Calculated properties

We ran DD-PBE0 on HSE06 geometries on La<sub>Al</sub>-O<sub>i</sub> in corundum (Al<sub>2</sub>O<sub>3</sub>) (charge +2, spin 1, about C1 symmetry, nucleus: Al with 5 O at 1.78 to 2.02 Å, 2.26 Å from the atom with the most spin) (remark: the isotropic part lacks core polarization) and found that its isotropic ²⁷Al HFCC is -11.2 MHz and its b(²⁷Al) = (A<sub>∥</sub> − A<sub>iso</sub>)/2 is 0.27 MHz. When Si<sub>Al</sub>-Ti<sub>Al</sub> in wurtzite AlN (charge +1, spin 1/2, about C1 symmetry, nucleus: Al with 4 N at 1.88 to 1.90 Å, 3.02 Å from the atom with the most spin) is calculated with PBEsol on HSE06 geometries (remark: the isotropic part lacks core polarization), the isotropic ²⁷Al HFCC is 19.9 MHz and the b(²⁷Al) = (A<sub>∥</sub> − A<sub>iso</sub>)/2 is 0.58 MHz.